A neutral vacant fluorine site in RbK2H2F [No. 139] (30-atom host supercell) was studied in DFT (PBEsol), where its total magnetization of the cell equals 1.002 Bohr magnetons and its max. atomic spin moment m_s equals 0.019 Bohr magnetons.
Mg substituting for Na (site 1 of 2) in Na3TaS4 [I-42m] (1 in 15) was studied in r2SCAN meta-GGA, where its total magnetization of the cell equals 0.999 Bohr magnetons and its max. atomic spin moment m_s equals 0.131 Bohr magnetons.
Within r2SCAN meta-GGA, rhodium incorporated on the platinum sublattice (site 3 of 3) in a sheet of VPt3S2Se6 (with 16.7% rhodium) is found to have a total magnetization of the cell of 1 Bohr magnetons and a max. atomic spin moment m_s of 1.167 Bohr magnetons.
A neutral gallium-on-selenium antisite (site 3 of 3) in In3GaTeSe3 [No. 31] (32-atom host supercell) was studied in rVV10 (remark: doubtful: the moment doesn't fit the electron count, so bands are partly filled on this k-mesh), where its total magnetization of the cell equals 0.556 Bohr magnetons and its max. atomic spin moment m_s equals 0.102 Bohr magnetons.